DFT results

Calculations on Au3AlO6 (P-1, #2) with MACE-MPA-0+D3(BJ) (machine-learned potential) (remark: without LO-TO splitting) yield a top zone-centre optical mode of 700 cm^-1. With HSE12, we obtain for Au4TeSeS6 (P1, #1) a strong-absorption edge at α = 10 × 10⁴ cm⁻¹ of 2.393 eV, an optical reflectivity at a wavelength of 589 nm of 30.74 %, a real refractive index (589 nm) of 3.488, a k (589 nm) of 0.039, a real refractive index (193 nm) of 2.070 and a k (193 nm) of 1.536. With HSE06, we obtain for Bi4SnS7 (P-3m1, #164) a calculated band gap of 1.12 eV. With CAM-B3LYP+SOC, we obtain for Cr2CdSrO8 (I-4m2, #119) a softest optical mode frequency at q = 0 (negative if unstable) of -58.84 cm^-1.